compound & symmetry & case & theory & remark & result & experiment \\
\hline
Pt4HfScSi2 & Amm2, orthorhombic & - & optB88-vdW & - & density of states within about 0.4 eV of the Fermi energy 0.337 states/eV per atom & - \\
AlHf2N(11-20) surface & R-3m, rhombohedral & 4.7 Å film & SOGGA & doubtful: it includes the strain energy of another functional's geometry & surface energy γ 2.23 J/m^2 & - \\
Ni6TiGe & P4/mmm, tetragonal & copper substituting for nickel (next to 8 Ni and 4 Ti), 1 in 24 & HISS & - & density of states within about 0.4 eV of the Fermi energy 0.210 states/eV per atom & - \\
V3Co & Pm-3n & Rh substituting for Co, 1 in 8 & v2-sregTM & - & density of states within about 0.4 eV of the Fermi energy 1.010 states/eV per atom & - \\
CsCl-type ruthenium monosilicide & Pm-3m, cubic & iron substituting for silicon, 1 in 16 & DFT (LDA) & - & density of states within about 0.4 eV of the Fermi energy 0.295 states/eV per atom; DOS spin polarization near EF -26.58 %; cell spin magnetic moment 4.005 Bohr magnetons; largest single-site spin moment (m_max) 2.933 Bohr magnetons & - \\
NbBiBa2O6 & R3, rhombohedral & neutral niobium self-interstitial, 30-atom cell & DFT (r2SCAN) & - & largest single-site spin moment (m_max) 0.305 Bohr magnetons & - \\
Zr2BN & Cmcm & (001) surface, 8.0 Å film & hybrid DFT (HSE06) & - & workfunction 3.09 eV & - \\
TiHf2S5Se & - & neutral sulfur vacancy (site 3 of 5) in a sheet, 27-atom cell & DFT (PBEsol) & doubtful: the moment doesn't fit the electron count, so bands are partly filled on this k-mesh & cell spin magnetic moment 1 Bohr magnetons; largest single-site spin moment (m_max) 0.222 Bohr magnetons & - \\
Hg3BeTe4 & Amm2, orthorhombic & silver substituting for mercury (site 2 of 2), 1 in 12 & SG4 & - & substitution energy E_sub 0.42 eV & - \\
V2CrRh5 & Amm2 & - & SevenNet-l3i5 (machine-learned potential) & not the ground state & heat of formation -0.31 eV per atom & - \\
ZnY3Mg3Si2 & P-62m, hexagonal & - & DFT (PBEsol) & - & heat of formation -0.55 eV per atom & - \\
Ga3AlSiO8 & Cm & S substituting for O (site 2 of 8), 1 in 16 & hybrid DFT (HSE06) & - & theoretical maximum bandgap in the neighbourhood of the Fermi energy 3.936 eV; theoretical electronic gap between occupied and empty levels 3.936 eV & - \\
Ga4CoRuSc3 & P-6, hexagonal & - & DFT (LDA) & - & density of states within about 0.4 eV of the Fermi energy 0.582 states/eV per atom & - \\
ZrTiTe3 & P21/m & (010) surface, 5.7 Å film & r²SCAN+D3(BJ)-ATM & - & surface energy γ 0.76 J/m^2 & - \\
Y2ScHf3Ir6 & Immm & - & DFT (r2SCAN) & - & theoretical density 14.68 g/cm^3; mean nearest-neighbour (NN) spacing 2.814 Å; lattice constant a 4.536 Å; length of lattice vector b 6.997 Å; c-axis length 13.63 Å; mean interatomic distance between scandium and its 14 nearest neighbouring atoms 3.011 Å & - \\
SnZrS3Se & Pmn2_1, orthorhombic & indium substituting for tin, 1 in 4 & HSE06+D3(BJ) & - & theoretical maximum bandgap in the neighbourhood of the Fermi energy 0.468 eV; theoretical electronic gap between occupied and empty levels 0.000 eV & - \\
α-Gd2NCl3 & - & neutral chlorine vacancy (8-fold site), 24-atom cell & DFT (r2SCAN) & - & largest single-site spin moment (m_max) 6.815 Bohr magnetons & - \\
KCs4H5(11-20) surface & R-3m, rhombohedral & 4.3 Å film & DFT (PBEsol) & - & surface energy γ 0.19 J/m^2 & - \\
Co2Nb & P6_3/mmc, hexagonal & - & DFT (PBEsol) & - & density of states within about 0.4 eV of the Fermi energy 1.468 states/eV per atom; DOS spin polarization near EF -5.45 %; largest single-site spin moment (m_max) 0.497 Bohr magnetons & - \\
GaRh5Sc2B2 & P4/mbm, tetragonal & aluminum substituting for boron, 1 in 8 & MS-B86bl & doubtful: it includes the strain energy of another functional's geometry & substitution energy E_sub 0.84 eV & - \\
chalcopyrite ZnSiAs2 & I-42d & Ir substituting for Si, 1 in 8 & DFT (PBEsol) & doubtful: the moment doesn't fit the electron count, so bands are partly filled on this k-mesh & theoretical maximum bandgap in the neighbourhood of the Fermi energy 0.250 eV; theoretical electronic gap between occupied and empty levels 0.000 eV & undoped ZnSiAs2 (chalcopyrite, I-42d): band gap 1.7 eV (300 K, direct) \\
Ga3Co2Ca & Cmcm, orthorhombic & germanium substituting for gallium (9-fold site), 1 in 12 & HISS & - & density of states within about 0.4 eV of the Fermi energy 0.336 states/eV per atom & - \\
GaPt11IrMn3 & P4mm, tetragonal & - & hybrid DFT (HSE06) & - & density of states within about 0.4 eV of the Fermi energy 0.464 states/eV per atom; DOS spin polarization near EF 10.65 %; largest single-site spin moment (m_max) 4.337 Bohr magnetons & - \\
GaCoRuV & F-43m, cubic & - & DFT (PBEsol) & - & density of states within about 0.2 eV of the Fermi energy 0.897 states/eV per atom; average vF 1.814 10⁵ m/s; DOS spin polarization near EF 79.91 %; VRH shear modulus G 65.39 GPa; Young's modulus (Voigt–Reuss–Hill average) 179.7 GPa; c11 276.4 GPa & - \\
Tl2Pd3Se2 & R-3m, rhombohedral & - & r²SCAN+SOC & - & average volume per atom 21.1 Å^3/atom & - \\
Al2Ga2YLa & P-3m1, trigonal & - & rMS-RPBEl & - & density of states within about 0.2 eV of the Fermi energy 0.523 states/eV per atom & - \\
Zr2Si & P-62m & - & AM05 & - & density of states within about 0.2 eV of the Fermi energy 0.743 states/eV per atom & - \\
Mg2AgGaSe3S & Cm & - & DFT (PBEsol) & - & theoretical band gap 1.50 eV & - \\
Cu3Ba2O5(010) surface & Immm, orthorhombic & 7.9 Å film & BEEF-vdW & - & workfunction 4.13 eV & - \\
monoclinic CuBa2Si2O7 & - & - & hybrid DFT (HSE06) & - & theoretical electronic gap between occupied and empty levels 3.657 eV; largest single-site spin moment (m_max) 0.771 Bohr magnetons & - \\
Mn2VNb & P4/mmm, tetragonal & - & DFT (r2SCAN) & - & heat of formation -0.03 eV per atom & - \\
Ni2CoFe2Mn & P4/mmm, tetragonal & - & MACE-MPA-0 (machine-learned potential) & - & c44 114.3 GPa; Poisson's ratio νH in the Hill approximation 0.305; polycrystalline longitudinal sound velocity 4.770 km/s; transverse elastic wave velocity in the polycrystal 2.526 km/s; Debye temperature derived from elastic moduli 371.4 K & - \\